Computed values

Q: What does SOGGA11 give for D019 Ti3In (space group P63/mmc) (+1% biaxial strain in the (0001) plane, other dimensions held)?
A: The calculated band gap is 0.0 eV.

Q: What does HSE06+D3 give for Xe (xenon) (space group #229) (P = 3 GPa)?
A: The lattice constant a is 4.517 Å, the density is 4.730 g/cm³, the mean distance to the nearest neighbour is 3.912 Å, the shortest distance from Xe to its first shell of neighbours is 3.912 Å, the longest distance from Xe to its first shell of neighbours is 3.912 Å and the change in volume is -36.72 %.
Experimentally, Xe (fcc, Fm-3m) at ambient pressure has a density of 3.78 g/cm³.

Q: What does SevenNet-l3i5 (machine-learned potential) give for YTiBr<sub>6</sub> (space group #225) (remark: without LO-TO splitting)?
A: The top optical phonon is 213 cm-1.

Q: What does GGA-PBEsol give for CsK2F3 (space group P-3m1)?
A: The volume is 21 Å³/atom.